formula & space group & system & theory & remark & result & measured \\
\hline
ordered In0.4Ga0.6As & C2, no. 5 & - & PBEsol & - & bulk modulus 59 GPa & - \\
LuTlPI & - & sheet & TPSS & doubtful & EA 3.09 eV & - \\
Cd5ZnSSe5 & Pm, no. 6 & neutral Cd-site vacancy (VCd) (site 5 of 5), 24-atom cell & PBE & doubtful & total spin magnetic moment of the cell 0.263 μB; max. atomic spin moment m_s 0.037 μB & - \\
zinc-blende GaP(110) & - & 11.7 Å film & PET-OMat-S (machine-learned potential) & - & surface energy γ 0.75 J/m² & surface energy 0.94 J/m² ((110) face, fracture energy, fracture experiments) \\